Simulation summary

formula; space group; system; functional; remark; result
otherwise uncovered (110) GaAs at a lateral lattice strain of +3.0%; -; reaction H* + H* → H2(g) (recombinative desorption) at two bonded surface atoms (Ga-H and As-H), A = 1.44 nm² per surface cell; rev-vdW-DF2//r²SCAN+rVV10; "r2SCAN+rVV10 missed its lab check on barriers; a higher saddle may lie on the way"; "activation barrier 1.31 eV; reverse barrier (from the adsorbed products) 1.33 eV"
rhombohedral lanthanum aluminium oxide; R-3c; Hf_Al-Si_Al pair, charge +2, atom: O with 1 Si at 1.78 Å, 1 Hf at 2.06 Å and 4 La at 2.60 to 2.97 Å, 1.8 Å from the defect; r²SCAN ΔSCF; such values missed their lab check; "core-level O 1s binding-energy shift (relative to the perfect crystal) 0.97 eV; initial-state part of the O 1s shift (relative to the perfect crystal) 1.03 eV; final-state (screening) part of the O 1s shift (relative to the perfect crystal) -0.06 eV"
transition state for the gas-phase ligand-exchange reaction Mo(CH2CHCH2)4 + Si2H6 → MoH(CH2CHCH2)3 + CH2CHCH2SiH2SiH3; -; via the spin-singlet route; ωB97X-D3(BJ); -; "magnitude of the imaginary frequency 51 cm-1; Mo-Si distance (additional bond between the two reactants) 2.76 Å; Mo-Si Mayer bond order (additional bond between the two reactants) 0.40; total Hirshfeld charge on the first reactant's atoms 0.19 e"
adsorbed Al(C2H5)2I splitting into adsorbed Al(C2H5)I and C2H5 on θ-CuAl2(101) (Al/Cu-terminated); -; -; harmonic transition-state theory on RPBE//rev-vdW-DF2; "the barrier may be far too high, as the path may not begin at the reactant's lowest pose; no saddle was found on the path"; "log10 of the backward rate constant in s⁻¹ (300 °C, per site at unit coverages) 8.9; log10 of the reaction probability per collision from the gas (300 °C) -3.6"
m-zirconium(IV) oxide; -; Sc_Zr, total magnetic moment 2 μB for q = +1 and 1 μB for q = 0, metastable configuration at q = 0; HISS + one-dimensional multiphonon theory with HSE06 coupling; "the same atoms are lower as another defect; the host also self-traps holes; from an extrapolated curve; such values missed their lab check badly, and real capture can be far faster"; direct multiphonon capture cross-section at 300 K (hole capture at charge 0) 3.2e-15 cm²
hydroxylated monoclinic HfO2(001), with 7.6 bridging OH per nm², then modified (OH replaced by Cl: 1.9 per nm²); -; recoil ejection of HfCl from the surface, centre-of-mass kick of 20.37 eV on HfCl along the outward normal, anchored by 5 Hf-O bonds, Hf 2.25 Å under the highest atom, 1.06 nm² cell, 0 K, one trajectory, fragment defined as the kicked atoms plus attached ligands, excluding any that came off; r²SCAN molecular dynamics; may be off, as the trajectory didn't conserve energy well; "greatest force pulling the departing fragment back 6.76 eV/Å; rise of the departing fragment at the greatest force 1.13 Å"
GaN (gallium mononitride); -; Be_Ga-Mg_Ga pair, spin-polarized, total moment 1 μB at charge state +1 and 0 μB at charge state 0; DD-r²SCAN + one-dimensional multiphonon theory with HSE06 coupling; "one charge is never the lowest (negative U); the spin is unsure; other routes probably dominate; such values missed their lab check badly, and real capture can be far faster"; direct multiphonon capture cross-section at 300 K (electron capture at charge +1) 9.1e-22 cm²
the reaction HCOOH* → HCO* + OH* on Rh(211) precovered with 1.7 (MeCp) per nm²; -; 1.78 nm² cell; rev-vdW-DF2; the layer has a lower arrangement that the search missed; "C-O distance in the transition state (breaking bond) 1.91 Å; magnitude of the transition state's imaginary frequency (rigid slab) 299 cm-1; net Bader charge on the adsorbate in the transition state -0.49 e; zero-point correction to the forward barrier -0.07 eV"